Simulation summary

AlGeTe (R-3m) was studied in HSE06, where its abs(ΔEg) (HSE06, in-plane strain ε = +1%) equals 286 meV.